CdTe with 10^17.75 lithium dopant atoms per cubic centimetre, synthesized at 1000 °C with the anion share set to 1; our DFT code (r²SCAN); log10 of the holes per cm³ 19.15; log10 of the solubility per cm³ 21.40; supersaturation -1.07 eV
AlAs with 40% GaAs, doped with 10^19.55 cm⁻³ Be, grown at 900 °C with anion share 0.8; VASP (PBEsol with hybrid band edges); log10 of the holes per cm³ 19.43; supersaturation -0.0999 eV
SnS with 10^20.03 thallium dopant atoms per cubic centimetre, synthesized at 700 °C with the anion share set to 1; our DFT code (r²SCAN); log10 of the holes per cm³ 20.45; log10 of the compensating charge per cm³ 16.52
GaAs with 30% AlAs, doped with 10^18 cm⁻³ Mg, grown at 800 °C with anion share 0.05; VASP (PBEsol with hybrid band edges); log10 of the holes per cm³ 17.88; log10 of the compensating charge per cm³ 16.35; supersaturation -0.0789 eV
GaAs–GaP alloy (20% GaP) doped with Be to 10^19 cm⁻³, grown at 900 °C, anion share 0.57 and a hydrogen partial pressure of 10^−1 bar, with a post-growth anneal at 550 °C; VASP (PBEsol with hybrid band edges); log10 of the holes per cm³ 18.98; log10 of the solubility per cm³ 20.16; supersaturation -0.498 eV
InAs with 10^19.39 zinc dopant atoms per cubic centimetre, synthesized at 900 °C with the anion share set to 0.53; VASP (PBEsol with hybrid band edges); log10 of the holes per cm³ 19.28; log10 of the compensating charge per cm³ 18.5; log10 of the solubility per cm³ 21.14; supersaturation -0.338 eV
GaAs–GaP alloy (50% GaP) doped with Mg to 10^18.3 cm⁻³, grown at 1000 °C, anion share 0.9 and a hydrogen partial pressure of 10^−1 bar, with a post-growth anneal at 550 °C; our DFT code (r²SCAN); log10 of the holes per cm³ 18.22; acceptor level 0.0300 eV; log10 of the compensating charge per cm³ 16.04; log10 of the solubility per cm³ 19.39; supersaturation -0.469 eV
aluminum-doped 4H-SiC with a doping concentration of 10^18.1 cm⁻³, grown at 1600 °C and anion share 1; VASP (PBEsol with hybrid band edges); log10 of the holes per cm³ 15.95; acceptor level 0.354 eV; log10 of the compensating charge per cm³ 13.36; supersaturation -0.916 eV
annealed Ga-doped Ge (Ga content 10^19.9 cm⁻³, growth temperature 900 °C, hydrogen pressure during growth 10^−4 bar, annealing temperature 600 °C); VASP (PBEsol with hybrid band edges); log10 of the holes per cm³ 19.90; acceptor level 0.00817 eV; log10 of the compensating charge per cm³ 12.85; supersaturation -0.519 eV
WS₂ doped to 10^20.55 cm⁻³ with niobium, grown at 1100 °C in 10^−3.5 bar of hydrogen with the anion chemical potential a fraction 0.85 of the way from the anion-poor to the anion-rich limit, and subsequently annealed at 425 °C; VASP (PBEsol) (remark: hydrogen from H2 or its compound with the anion, whichever gives it the lower chemical potential); log10 of the holes per cm³ 20.55; acceptor level 0.110 eV; supersaturation -0.315 eV
CuGaSe₂:Mg (N_Mg = 10^19 cm⁻³, T_growth = 950 °C, anion share = 1, Cu share = 0.6); HSE (33% exact exchange) defect energies with mass action; log10 of the holes per cm³ 19.74; log10 of the solubility per cm³ 20.62; supersaturation -0.424 eV
4H-SiC, doped with 10^17.8 cm⁻³ Al, grown at 2000 °C with anion share 0.5 and 10^−1 bar of hydrogen, annealed at 1200 °C; VASP (PBEsol) (remark: hydrogen from H2 or its compound with the anion, whichever gives it the lower chemical potential); log10 of the holes per cm³ 17.31; log10 of the compensating charge per cm³ 14.75; supersaturation -1.65 eV
GaAs with 40% AlAs, doped with 10^18.2 cm⁻³ C, grown at 500 °C with anion share 0.2 and 10^−1 bar of hydrogen, annealed at 400 °C; our DFT code (r²SCAN); log10 of the holes per cm³ 18.07; acceptor level 0.0357 eV; log10 of the compensating charge per cm³ 15.26; supersaturation 1.12 eV
SnSe with 35% SnS, doped with 10^18.2 cm⁻³ Na, grown at 700 °C with anion share 1; our DFT code (r²SCAN); log10 of the holes per cm³ 20.40; log10 of the solubility per cm³ 20.69; supersaturation -0.598 eV
MoSe₂ with 10^20.6 niobium dopant atoms per cubic centimetre, synthesized at 900 °C with the anion share set to 0.8; our DFT code (r²SCAN); log10 of the holes per cm³ 20.60; acceptor level 0.0840 eV; supersaturation -0.150 eV
MoS₂ with 10^20.7 tantalum dopant atoms per cubic centimetre, synthesized at 1100 °C with the anion share set to 0.7; VASP (PBEsol); log10 of the holes per cm³ 20.70; log10 of the solubility per cm³ 21.03; supersaturation -0.276 eV
GaSb with 10^18.85 beryllium dopant atoms per cubic centimetre, synthesized at 600 °C with the anion share set to 0.5; VASP (PBEsol); log10 of the holes per cm³ 19.43; log10 of the compensating charge per cm³ 14.11; supersaturation -0.479 eV
GaSe co-doped with 10^16.6 cm⁻³ Cd and 10^16 cm⁻³ O and grown at 575 °C with an anion share of 1; VASP (PBEsol with hybrid band edges); log10 of the holes per cm³ 16.08; log10 of the compensating charge per cm³ 15.55; log10 of the solubility per cm³ 16.38; supersaturation 0.0722 eV
GaAs–GaP mixed crystal with 10% GaP and Mg impurities at a density of 10^16.2 cm⁻³ (growth conditions: 800 °C, anion share 0.5); VASP (PBEsol with hybrid band edges); log10 of the holes per cm³ 16.19; log10 of the compensating charge per cm³ 13.71; log10 of the solubility per cm³ 18.55; supersaturation -0.855 eV
SnSe with 10^17.5 thallium dopant atoms per cubic centimetre, synthesized at 450 °C with the anion share set to 1; our DFT code (r²SCAN); log10 of the holes per cm³ 19.88; log10 of the compensating charge per cm³ 12.94; supersaturation -0.648 eV
ZnTe with 10^16.5 phosphorus dopant atoms per cubic centimetre, synthesized at 900 °C with the anion share set to 0; our DFT code (r²SCAN); log10 of the holes per cm³ 17.47; log10 of the compensating charge per cm³ 12.82; supersaturation -1.50 eV
GaAs doped to 10^20 cm⁻³ with beryllium, grown at 900 °C in 10^−1 bar of hydrogen with the anion chemical potential a fraction 0.6 of the way from the anion-poor to the anion-rich limit, and subsequently annealed at 400 °C; VASP (PBEsol); log10 of the holes per cm³ 20.00; acceptor level 0.0202 eV; supersaturation -0.536 eV
solid solution of 35% Si in Ge grown at 900 °C and containing 10^19.83 Ga dopant atoms per cm³; HSE (25% exact exchange in Si, 33% in Ge) defect energies with mass action; log10 of the holes per cm³ 19.83
CdTe with 10^17 copper dopant atoms per cubic centimetre, synthesized at 700 °C with the anion share set to 0.9; VASP (PBEsol with hybrid band edges); log10 of the holes per cm³ 16.62; acceptor level 0.143 eV; log10 of the compensating charge per cm³ 14.61; supersaturation -0.596 eV